At the HSE06 on r²SCAN+rVV10 geometries level, a free-standing (010) film of 6 cation layers cut from polar orthorhombic (Pca21) ZrO2 (polar axis c, with 2 HCl taken up on each face per 27 Å² cell) (remark: this method missed its lab check; sensitive to the arrangement of H; the k-mesh can miss a band edge) shows an IE from the bulk valence band edge (two-face mean) of 9.53 eV.
At the r2SCAN meta-GGA level, an O atom (bonded to 2 Ga and 1 Zn; 3.62 Å from the defect) at interstitial H (charge +1; as a hydroxyl; nearest metals Zn at 2.3 Å, Ga at 2.4 Å, Zn at 2.6 Å, Zn at 2.8 Å and Ga at 3.1 Å) in a-Ga-Zn-O (cation ratio Ga:Zn = 2:1) (remark: such values missed their lab check; a learned potential made the glass) shows a ¹⁷O QCC (C_Q) of 5.49 MHz and a quadrupole asymmetry parameter η of 0.47.
At the RPBE//rev-vdW-DF2 level, the MeCp/Rh(111) adlayer (slab area 1.57 × 10⁻¹⁴ cm² per cell) (remark: not checked against measurements) shows an adlayer formation energy per adsorbate at 0.6/nm², with gaseous CH₄ and H₂ as reference states of 6.30 eV, an adlayer formation energy per adsorbate at 1.3/nm², with gaseous CH₄ and H₂ as reference states of 6.40 eV, an adlayer formation energy per adsorbate at 1.9/nm², with gaseous CH₄ and H₂ as reference states of 6.48 eV, an adlayer formation energy per adsorbate at 2.5/nm², with gaseous CH₄ and H₂ as reference states of 6.64 eV and an adlayer formation energy per adsorbate at 3.2/nm², with gaseous CH₄ and H₂ as reference states of 7.31 eV.
According to HSE06+rVV10 on r²SCAN+rVV10 geometries, an Zr adatom on suspended graphene with a V4 vacancy (a C atom plus its three nearest neighbours) (remark: not checked against measurements; leaving the opening costs more) has an activation energy for penetration of the sheet from the site where it lands of 0.30 eV.
According to scalar-relativistic CCSD(T), an isolated pair of neutral He and Zn atoms (lowest electronic state found, spin-unrestricted) (remark: unlike r2SCAN's) has a net unpaired electron count at an internuclear distance of 0.4 Å of 0.00, a net unpaired electron count at an internuclear distance of 0.45 Å of 0.00 and a net unpaired electron count at an internuclear distance of 0.5 Å of 0.00.
At the ωB97X-D3(BJ) level, the gas-phase abstraction Ta((CH3)3CN)(N(CH3)2)3 + H → Ta((CH3)3CN)(CH3NCH2)(N(CH3)2)2 + H2 shows a first reactant's reacting C–H bond length of 1.10 Å, a Mayer bond order of the first reactant's reacting carbon–hydrogen bond of 0.95, a Ta Hirshfeld charge (first reactant) of 0.67 e and a C Hirshfeld charge (reaction site, first reactant) of -0.07 e.
At the harmonic transition-state theory on RPBE//rev-vdW-DF2 level, the reaction Mo((CH3)3CN)* → Mo(CH3C(CH2)(CH3)N)* + H* on Mo(321) shows a lg(k_fwd/s⁻¹) at 200 °C of 4.7, a lg(k_fwd/s⁻¹) at 300 °C of 6.1, a lg(k_fwd/s⁻¹) at 400 °C of 7.0 and a log10 kb (s⁻¹ per site, unit coverages) at 300 °C of 6.7.
According to harmonic transition-state theory on r²SCAN+rVV10//rev-vdW-DF2, the reaction Ni(iPr-amd)2* → Ni(CH3CH(CH3)NC(CH3)NC(CH3)CH3)(iPr-amd)* + H* on Al/Ni-terminated NiAl(110) (iPr-amd: N,N'-diisopropylacetamidinate) (remark: the same calculation in rev-vdW-DF2 missed its lab check on barriers) has a lg(k_fwd/s⁻¹) at 200 °C of 3.6, a lg(k_fwd/s⁻¹) at 300 °C of 5.3, a lg(k_fwd/s⁻¹) at 400 °C of 6.6, a log10 kb (s⁻¹ per site, unit coverages) at 300 °C of -1.4 and a log10 of the reactive uptake coefficient per gas-surface collision at T = 300 °C of 0.0.
At the r2SCAN meta-GGA level, wurtzite AlN co-doped with Ca (16.7% of cation sites) and Hf (16.7% of cation sites) (stress-free, one Al₃₂Ca₈Hf₈N₄₈ SQS, homogeneous ferroelectric reversal along the path through the layered-hexagonal nonpolar reference) (remark: not checked against measurements) shows an activation barrier for ferroelectric switching of 172.2 meV per formula unit, an E_reversed − E_initial (dopants fixed in place) of -14.2 meV per formula unit and a spontaneous polarisation along c, taken as half the switched charge of 112.3 μC cm⁻².
At the r²SCAN+rVV10//rev-vdW-DF2 level, adsorbed layer of P atoms on Al-terminated theta-CuAl₂(001) (slab area 1.46 × 10⁻¹⁴ cm² per cell) (remark: not checked against measurements; the surface itself rearranges) shows an adlayer formation energy per adsorbate at 5.5/nm², with gaseous PH₃ and H₂ as reference states of -1.58 eV, an adlayer formation energy per adsorbate at 6.2/nm², with gaseous PH₃ and H₂ as reference states of -1.44 eV, an adlayer formation energy per adsorbate at 6.8/nm², with gaseous PH₃ and H₂ as reference states of -1.31 eV and an adlayer formation energy per adsorbate at 8.2/nm², with gaseous PH₃ and H₂ as reference states of -1.07 eV.
According to r2SCAN meta-GGA, a gallium-site vacancy complexed with an arsenic-site vacancy in CuAu-type In₀.₅Ga₀.₅As (chemically ordered alloy, most stable configuration at every charge state) (remark: not checked against measurements) has a lowest diagonal component of the elastic dipole tensor in its principal axes, for charge state -2 and a Fermi level at the valence band edge (positive if it swells the crystal) of -19.3 eV, a middle eigenvalue of the elastic dipole tensor, charge state -2, EF at the valence band maximum (positive for lattice expansion) of -8.5 eV and a highest principal component of the elastic dipole tensor, P_max (charge state -2, Fermi level at the valence band maximum, positive for expansion of the host) of -5.5 eV.
At the DFT (PBEsol) level, gadolinium-doped AlN, hexagonal BN-like polymorph with planarity enforced, 16.7% cation-site doping (fully relaxed, single Al₄₀Gd₈N₄₈ SQS) (remark: not checked against measurements) shows a lattice parameter a of 3.429 Å and a lattice constant c of 4.363 Å.
According to rev-vdW-DF2//r²SCAN+rVV10, the reaction Hf(NMe2)4 → HfC8H24N4(H)* (in which the surface's O-H bond parts, with what it took from the surface in brackets; Hf(NMe2)4 = tetrakis(dimethylamido)hafnium) at a full inhibitor layer of chlorotrimethylsilane (bound by SiMe3Cl + H* → SiC3H9* + HCl; 2.5 per nm²) on amorphous HfO₂ film surface with an areal OH density of 6.7/nm² (1.19 nm² of surface per supercell) (remark: not checked against measurements; one patch of a glass that a learned potential made) has an ETS − E(separated reactants) of -0.28 eV, an activation barrier from the adsorbed state of 0.46 eV and an inhibitor-induced shift in transition-state energy (inhibited minus uninhibited surface, each at its best site) of 1.60 eV.
At the DD-PBE0 level, H_i in amorphous InGaZnO₄ generated with a cooling rate of 270 K/ps (independent structural model 6 with 168 atoms) (remark: a learned potential made the glass; not checked against measurements) shows a (+1/-1) transition level below the conduction band minimum (most stable site for each charge state, hydride only for charge -1) of -0.59 eV and a defect level +1/-1 below EC (positive = below the CBM), with each charge state at its minimum-energy site of -0.03 eV.
According to G0W0@r²SCAN + r²SCAN+rVV10 relaxation energies, a hydrogen dopant on a tellurium site in zinc telluride (ZnTe) (remark: spin-orbit coupling matters here, and is left out; not converged with the cell's size; not checked against measurements) has a (+1/-1) transition level above the valence band of 1.51 eV and a (-1/-2) double acceptor level above the valence band of 2.10 eV.
At the PBE0-D3(BJ) on r²SCAN+rVV10 geometries level, the reaction Si-N + HCl → Si-Cl + H-N of one molecule with one Si-N bond in amorphous SiCN:H with a hydrogen content of 39 at.% (simulation cell Si₃₆N₂₂C₂₈H₅₄) (at one 1.79 Å bond picked for a low product and as typical, with the attacked Si bonded to 4 N, and the leaving N to 3 Si at angles of 112° and 127° to the bond) (remark: not checked against measurements; the glass is a bond-switching model) shows an energy of the pre-reaction complex relative to the gas-phase molecule and the bare glass of -0.36 eV.